DFT results

W$_{2}$MoO$_{9}$ [Cmmm], under biaxial strain of -4.5% in the (010) plane | DFT (PBEsol) (remark: doubtful) | strain energy E$_{s}$ 105.6 meV/atom
BiCl$_{3}$, 2D slab, uniaxially strained in-plane by -0.8%, normal to a shortest lattice vector | HSE06 hybrid DFT | calculated band-gap energy 4.31 eV
ordered In$_{0.2}$Ga$_{0.8}$Sb [R3m] | DFT (PBEsol) | lattice parameter a 4.383 Å | lattice constant c 53.67 Å | density ρ 5.593 g/cm3 | average nearest-neighbor distance ⟨d$_{NN}$⟩ 2.660 Å | min. Ga–1NN distance 2.641 Å | maximum distance from Ga to its first-shell neighbors 2.670 Å
CrWN$_{2}$ [P$\bar{6}$m2] | DFT (PBEsol) | mean density of states in a window of roughly ±0.4 eV centred on E$_{F}$ 0.767 states/eV per atom
B2 LiMg [Pm$\bar{3}$m] | PET-MAD-S 1.6 (machine-learned potential) | polycrystalline longitudinal sound velocity 6.027 km/s | polycrystalline shear wave velocity 3.432 km/s | Θ$_{D}$ (elastic) 417.1 K
RuPdGe [P4/nmm] | r2SCAN meta-GGA | ΔH$_{f}$ -0.10 eV per atom
HfNbSi$_{4}$ [Amm2] | DFT (PBE) | mean density of states in a window of roughly ±0.2 eV centred on E$_{F}$ 0.441 states/eV per atom
InBN$_{2}$ [P3m1] | PET-OMat-S (machine-learned potential) | min. optical phonon freq. at Γ (imag. as negative) 166.3 cm-1
FeAsI [Pmn2$_{1}$] | DFT (PBEsol) | min. optical phonon freq. at Γ (imag. as negative) 115.5 cm-1
Sr$_{2}$ZrTiO$_{6}$ [P4/mmm] | rigid-ion Morse (force field) | bulk elastic modulus 174 GPa
ordered WS$_{1.5}$Se$_{0.5}$ [P3m1], under 3 GPa pressure | PBEsol0 | calculated band-gap energy 1.75 eV
ordered Mg$_{0.75}$Cd$_{0.25}$S [P$\bar{4}$3m] | DFT-LDA | reciprocal of the direction-averaged inverse hole effective mass 0.560 m₀